Simulation summary

r2SCAN+rVV10 predicts that the reaction Ru(tmm)(CO)3 → Ru(CO)3* + tmm* (Ru(tmm)(CO)3 = tricarbonyl(trimethylenemethane)ruthenium) at a full inhibitor layer of aniline (bound by aniline → C6H6N* + ½ H2; 5.4 per nm²), less one molecule per cell, on clean Cu(111) surface (simulation cell cross-section 1.48 nm²) (remark: not checked against measurements) has a reaction energy (from the separated reactants to the adsorbed products) of 1.27 eV.
transition-state theory on optB88-vdW//r2SCAN+rVV10 predicts that the reaction Hf(NMe2)4 → C8H23HfN4* + H* (by C-H scission; Hf(NMe2)4 = tetrakis(dimethylamido)hafnium) at a full inhibitor layer of aniline (bound by aniline → C6H6N* + ½ H2; 2.0 per nm²) on clean W(110) surface (10 Pa gas pressure, 1.48 nm² cell) (remark: not checked against measurements; assumes that the H is carried off; its electronic state is in doubt; with estimated vibrations) has a log10 of the net rate per site in s⁻¹, ignoring competing reactions (150 °C) of 0.0, a log10 of the net rate per site in s⁻¹, ignoring competing reactions (250 °C) of -1.3 and a log10 of the net rate per site in s⁻¹, ignoring competing reactions (350 °C) of -2.2.
harmonic transition-state theory on optB88-vdW//rev-vdW-DF2 gives the surface reaction SiF3* → SiF2* + F* on the Si-terminated PtSi(011) surface (axes b < a < c) (remark: the same calculation in rev-vdW-DF2 missed its lab check on barriers) a log10 of the forward rate constant in s⁻¹ (200 °C) of 5.6, a log10 of the forward rate constant in s⁻¹ (300 °C) of 6.8, a log10 of the forward rate constant in s⁻¹ (400 °C) of 7.7 and a log10 of the backward rate constant in s⁻¹ (300 °C, per site at unit coverages) of 6.2.
r2SCAN+rVV10//rev-vdW-DF2 gives cyclo[CCCH2CH2CCHCHCH2]_ads → cyclo[CCCH2CHCCHCHCH2]_ads + H_ads at the rhodium (211) surface (remark: not checked against measurements; the slab's lower magnetic state isn't used) a reaction energy (each species adsorbed separately) of -0.19 eV.
CCSD(T)//ωB97X-D3(BJ) gives the gas-phase ion-pair formation e⁻ + CF3CF=CH2 → CF3⁻ + CH2=CF⁺ + e⁻ (parent molecule: 2,3,3,3-tetrafluoropropene) (remark: not checked against measurements) a thermochemical threshold energy at 0 K of 11.66 eV.
HSE06-D3(BJ)//r2SCAN+rVV10 predicts that the etch step (*Si)GeH2F + H2O(g) → *SiH + GeH2F(OH)(g) (H2O breaking the last Ge-Si back bond) on slab of Si(111) whose top-layer atoms are each capped with one H (supercell cross-section 1.15 nm²) (remark: its k-points omit Γ, so the gap may be too wide) has a calculated gap of the thin slab with its surface states (before the step) of 1.85 eV, a highest occupied level of the slab (before the step, relative to vacuum) of -5.49 eV, a lowest unoccupied level of the slab (before the step, relative to vacuum) of -3.63 eV, a calculated gap of the thin slab with its surface states (at the transition state) of 1.85 eV, a calculated gap of the thin slab with its surface states (after the step, with any gaseous product gone) of 1.85 eV and a highest occupied level of the slab (after the step, with any gaseous product gone, relative to vacuum) of -5.27 eV.
PBEsol ΔSCF on HSE06 geometries predicts that a C atom (bonded to 1 C at 1.67 Å and 3 Si at 1.89 to 1.92 Å; 0.0 Å from the defect's centre; at the interface at the Si face (0001) of 4H-SiC) at a C dangling bond (backed by three Si, a C adatom over a second-layer C) (charge +1; at the interface at the Si face (0001) of 4H-SiC) in a stack of nitrided SiO2 on the polar faces of 4H-SiC (remark: atoms' shifts narrowly missed their lab check; one small model of the interface) has a core-level C 1s binding-energy shift (relative to the same atom without the defect) of 1.59 eV, an initial-state part of the C 1s shift (relative to the same atom without the defect) of 1.71 eV and a final-state (screening) part of the C 1s shift (relative to the same atom without the defect) of -0.12 eV.
CCSD(T)//PBE0-D3(BJ) gives the gas-phase reaction CHICO → CHCO + I a reaction enthalpy at 298 K of 227.5 kJ/mol.